SiOCH, modeled as methylated amorphous SiO2 with 2.8 Si-CH3 and 1.4 OH per nm², Si2H6 adsorbed, 1.45 nm² cell / r2SCAN+rVV10 (remark: one patch of a glass that a learned potential made; the slab may have a lower form) / change in the surface-normal dipole moment per cell on adsorption, positive if its positive end is on the vacuum side -0.05 e Å / ΔE_ZPE of adsorption 0.03 eV / ΔS_ads (harmonic, 250 °C, 1 bar) -133 J/(mol K)
bare W(110) surface, benzoic acid adsorbed, 1.13 nm² cell / r2SCAN+rVV10 / change in the surface-normal dipole moment per cell on adsorption, positive if its positive end is on the vacuum side 0.57 e Å / Δφ on adsorption -0.92 eV / ΔE_ZPE of adsorption -0.14 eV / ΔS_ads (harmonic, 250 °C, 1 bar) -233 J/(mol K)
amorphous Si3N4 with surface densities of 4.3 NH2 and 4.3 NH per nm², (1-ethyl-1,4-cyclohexadiene)(ethylbenzene)ruthenium adsorbed, 1.16 nm² cell / r2SCAN+rVV10 (remark: crowded by its periodic images; one patch of a glass that a learned potential made; the slab has a lower form) / change in the surface-normal dipole moment per cell on adsorption, positive if its positive end is on the vacuum side -0.14 e Å / ΔE_ZPE of adsorption 0.02 eV / ΔS_ads (harmonic, 250 °C, 1 bar) -196 J/(mol K)
bare TiN(100), bis(ethylbenzene)molybdenum adsorbed, 1.16 nm² cell / r2SCAN+rVV10 / change in the surface-normal dipole moment per cell on adsorption, positive if its positive end is on the vacuum side 0.24 e Å / Δφ on adsorption -0.40 eV / ΔE_ZPE of adsorption -0.01 eV / ΔS_ads (harmonic, 250 °C, 1 bar) -193 J/(mol K)